Calculated properties

In the lab, La2NiO4 (Fmmm) shows a density of 7.02 g/cm³ (powder, 298 K, from literature cell parameters, X-ray density). DFT-HSE06 gives La2NiO4 [P42/ncm, tetragonal] a calculated min. direct gap of 4.00 eV, a volumetric mass density of 6.99 g cm⁻³ and an E_hull (compound itself excluded from the hull) of 26 meV per atom.
DFT-r2SCAN predicts that CuAu7 [Fm-3m, cubic] has a volumetric mass density of 17.66 g cm⁻³, an E_hull (compound itself excluded from the hull) of 24 meV per atom, a cohesive energy of 3.45 eV atom⁻¹ and a DOS(EF) of 0.26 per eV per atom.